Calculated properties

Within r²SCAN, Ga2MnS2Se2 (space group C2, no. 5) is found to have a nearest-neighbour bond length d(Ga–S) of 2.30 Å, a nearest-neighbour bond length d(Ga–Se) of 2.40 Å and a nearest-neighbour bond length d(Mn–S) of 2.42 Å.

Within r²SCAN+rVV10 shifted to the HSE06 gap, C9H15CoNO7P2 (space group Cc, no. 9) is found to have a refractive index for 589 nm light polarised at an angle of 44° to the a-axis of 1.55, a b-axis refractive index at 589 nm of 1.66 and a n(589 nm) at 21° from c of 1.66.

FeLa2N3 (space group C2/c, no. 15) was studied in r²SCAN, where its mean Fe spin moment together with the spin it induces in its surroundings equals 3.97 μ_B.

InLa5Ru (space group P4/mmm, no. 123) was studied in r²SCAN, where its mean atoms-in-molecules (AIM) basin volume for La equals 28.2 Å3, its mean atoms-in-molecules (AIM) basin volume for Ru equals 32.3 Å3 and its mean atoms-in-molecules (AIM) basin volume for In equals 42.3 Å3.

Ag2Cl6SbTl (space group R-3, no. 148) was studied in r²SCAN+rVV10, where its mean atoms-in-molecules (AIM) basin volume for Tl equals 31.1 Å3, its mean atoms-in-molecules (AIM) basin volume for Ag equals 19.5 Å3, its mean atoms-in-molecules (AIM) basin volume for Sb equals 18.5 Å3 and its mean atoms-in-molecules (AIM) basin volume for Cl equals 30.5 Å3.

Within r²SCAN, HfTaW (space group Imma, no. 74) is found to have a Fermi-level density of states of 1.15 per eV per atom.

RbZn4AsP2 (space group P4/mmm) was studied in r²SCAN, where its nearest-neighbour bond length d(Zn–P) equals 2.40 Å, its nearest-neighbour bond length d(Zn–As) equals 2.63 Å and its nearest-neighbour bond length d(Rb–P) equals 3.62 Å.

Within r²SCAN, Y6ScIn2 (space group C2/m) is found to have a C11 of 79.5 GPa, a C12 of 33.5 GPa, a C13 of 32.3 GPa, a C22 of 85.0 GPa, a C23 of 37.3 GPa and a C33 of 82.1 GPa.